Simulation summary

formula	space group	case	theory	strain energy per atom [meV per atom]	⟨σ∥⟩ (tension positive) [GPa]
InGa₂AlSb₄	R3m	-3% biaxial strain in the (0001) plane	PBEsol	19.41	-3.530